First-principles data

Compound	System	Theory	Remark	Mean Fermi velocity [10⁵ m/s]
hexagonal close-packed Pd	(10-10) biaxial strain, ε = -1%	DFT (PBE)	doubtful	2.328